Calculated properties

Calculations on a C atom (in CO; bonded to O, and to Ir of the surface) of reacted COS (split into CO (on Ir) and S (on Ir)) on uncovered (111) face of iridium (coverage = 0.98/nm2) with PBEsol ΔSCF on r2SCAN+rVV10 geometries (remark: not checked against measurements; other products may be lower) yield a core-level C 1s binding-energy shift (relative to C bonded to O and S in gaseous COS, after adding the adsorbate-free surface's work function) of -3.44 eV.

Calculations on gaseous WCp⁺ (quintet, cation of: (cyclopentadienyl)tungsten) with r2SCAN-D4//ωB97X-D3(BJ) (remark: the singlet is spin-contaminated, so the true gap may differ much; a ground state's spin is unsure; the ion may have a lower form) yield an electronic energy of the singlet relative to the quintet of 0.33 eV.

With scalar-relativistic CCSD(T), we obtain for the bromine–cadmium neutral-atom pair in isolation (lowest-energy state found, classical scattering from the repulsive branch, as a function of c.m. collision energy) (remark: not checked against measurements) a momentum-transfer cross section (at 100 eV) of 4.73 Å², a momentum-transfer cross section (at 300 eV) of 3.03 Å², a momentum-transfer cross section (at 1000 eV) of 1.71 Å² and a momentum-transfer cross section (at 3000 eV) of 0.889 Å².

Calculations on Al at the [1̄11] Σ13 (431) symmetric tilt grain boundary in fcc Cu (areal solute density 1/0.98 nm⁻²) with PBEsol (remark: the same calculation in r2SCAN missed its lab check) yield a segregation energy from a substitutional site in bulk Cu (negative if bound) (most stable site) of -0.24 eV.

Calculations on a periodically ordered alloy containing 1 Al_Ga per 4 Ga lattice sites in gallium nitride (space group P6₃mc, No. 186) (wurtzite, charge-neutral Ga₃AlN₄ cell, space group P3m1, Al occupying entire (0001) planes, (101̄0)[1̄21̄0] shear with all other stress components relaxed) with r2SCAN yield a true shear stress (at 21% shear strain) of 19.4 GPa, a true shear stress (at 24.5% shear strain) of 20.5 GPa, a true shear stress (at 28% shear strain) of 20.7 GPa, a true shear stress (at 29.8% shear strain) of 20.4 GPa and a true shear stress (at 31.5% shear strain) of 19.7 GPa.

With r2SCAN, we obtain for an O atom (bonded to 2 Ga and 1 Zn; to 1 In, 2 Ga and 1 Zn without the defect; 2.76 Å from the defect) at interstitial H (charge -1; as a hydroxyl; nearest metals Ga at 2.4 Å, In at 2.6 Å, Zn at 2.9 Å, Ga at 3.1 Å and Ga at 3.3 Å) in a-In–Ga–Zn–O with cation ratio In:Ga:Zn = 1:1:2 (remark: not checked against measurements; a learned potential made the glass; metals trap two of the electrons, and in HSE06 such forms are almost never as stable as charge +1; includes a lasting rearrangement of the glass; without the cell's charged background, about 0.2 eV higher per unit of positive charge; with the core hole its sign may differ) an initial-state O 1s binding-energy shift (relative to its element's mean in the defect-free film) of 0.24 eV and an initial-state O 1s binding-energy shift (relative to the same atom without the defect) of -0.54 eV.

With r2SCAN+rVV10, we obtain for the reaction N-H* + SiMe3Cl → N-SiMe3* + HCl (SiMe3Cl = chlorotrimethylsilane) on NH₂/NH-terminated amorphous Si₃N₄ (4.3 NH₂/nm², 4.3 NH/nm²) (1.16 nm² periodic slab model) (remark: this method missed its lab check on barriers; its edge-sharing tetrahedra may be unusually reactive; one patch of a glass that a learned potential made; the slab has a lower form) an activation barrier (from the adsorbed state) of 0.92 eV and a transition-state energy (relative to the separated reactants) of 0.37 eV.

With r2SCAN, we obtain for a Ga atom (with a share of the trapped electrons; neighbours O at 1.88, 1.92 and 1.93 Å; nearest metal Ga at 2.57 Å; 1.58 Å from the defect) at an O vacancy (charge 0; the missing O was bonded to 3 Ga; nearest metals Ga at 1.6 Å, Ga at 1.7 Å, Ga at 2.4 Å, Ga at 2.8 Å and Zn at 3.1 Å) in amorphous Ga-Zn-O with Ga:Zn = 2:1 (remark: a learned potential made the glass; includes a lasting rearrangement of the glass) a gain of s electrons in the atom's sphere (relative to the same atom without the defect) of 0.10.

Calculations on CH₃OH* + F* → CH₃O* + HF* on Mo(110) with harmonic transition-state theory on r2SCAN+rVV10//rev-vdW-DF2 (remark: the same calculation in rev-vdW-DF2 missed its lab check on barriers) yield a log10 of the backward rate constant in s⁻¹ (300 °C, per site at unit coverages) of 9.8.

Calculations on a Pca2_1 Hf₀.₅Zr₀.₅O₂ (110) slab in vacuum (8 cation layers) ([001] polar axis, Hf and Zr on alternating atomic planes, HF adsorbed on both surfaces at 3 per 37 Å² each) with r2SCAN+rVV10 (remark: not checked against measurements) yield a change from the bulk in the spacing between cation layers 1 and 2 (counted from the surface, mean of both faces) of 3.0 %, a change from the bulk in the spacing between cation layers 2 and 3 (counted from the surface, mean of both faces) of -1.7 %, a change from the bulk in the spacing between cation layers 3 and 4 (counted from the surface, mean of both faces) of 2.3 % and a change from the bulk in the spacing between cation layers 4 and 5 (counted from the surface, mean of both faces) of -1.2 %.

With r2SCAN, we obtain for a vacancy of In next to a vacancy of P in zinc-blende InP (space group F-43m) (charge -2) (remark: such values missed their lab check, which had only other elements; one k-point can split like atoms by about 0.3 eV) an initial-state In 3d binding-energy shift from the perfect crystal (mean over 2 atoms 4.3 Å from the defect's centre, the higher in value of 2 sorts there) of -0.59 eV and an initial-state In 3d binding-energy shift from the perfect crystal (mean over 3 atoms 5.1 Å from the defect's centre) of -0.62 eV.

With ωB97X-D3(BJ), we obtain for the reactant complex of the gas-phase ligand exchange MoH2Cp2 + AlCl3 → MoH2CpCl + AlCpCl2 (singlet) an entropy at 298 K and 1 bar relative to the separated reactants of -183.0 J/(mol K), a Mo-Al distance (additional bond between the two reactants) of 2.72 Å, a Mo-Al Mayer bond order (additional bond between the two reactants) of 0.45, a H-Al distance (additional bond between the two reactants) of 1.95 Å, a H-Al Mayer bond order (additional bond between the two reactants) of 0.21 and a total Hirshfeld charge on the first reactant's atoms of 0.52 e.

With HSE06-D3(BJ)//r2SCAN+rVV10, we obtain for the etch step (*Si)SiCl3 + Cl(g) → *Si• + SiCl4(g) (Cl• breaking the last Si-Si back bond; once the site has reacted with 2 Cl2) on Si(100)-(2×1) passivated with one Cl per dimer atom (two per dimer) (in-plane supercell area: 1.18 nm2) (remark: this method missed its lab check on barriers; includes the strain of a crowded layer; semilocal DFT tends to lower or remove radicals' barriers; without the halogen atom's spin-orbit coupling) a transition-state energy (relative to the separated reactants) of 0.32 eV.

With DD-RSH-CAM, we obtain for Ga at the Ta position in LiNbO3-type lithium tantalate (remark: a further charge may be stable) a lowest stable charge of -2 e.

With rev-vdW-DF2//r2SCAN+rVV10, we obtain for initially bare Si0.5Ge0.5(100), with buckled dimers (p(2×2)), after adsorbing 4.9 HF per nm² (in-plane supercell area: 1.23 nm2) (remark: a rebuilt layer, which a real surface needn't reach; one random arrangement of the alloy; r2SCAN+rVV10 missed its lab check on level shifts) a shift of the vacuum level from the unmodified surface (against the potential deep in the slab) of 0.52 eV.

Calculations on an isolated pair of neutral Nb and W atoms (lowest electronic state found, relative to the separate atoms) with scalar-relativistic PBE0 (remark: not checked against measurements; lacks spin-orbit coupling, which matters here) yield an interaction energy (1.1 Å apart) of 127.6 eV, an interaction energy (1.2 Å apart) of 75.25 eV, an interaction energy (1.3 Å apart) of 43.04 eV, an interaction energy (1.4 Å apart) of 23.18 eV, an interaction energy (1.5 Å apart) of 11.14 eV and an interaction energy (1.6 Å apart) of 4.114 eV.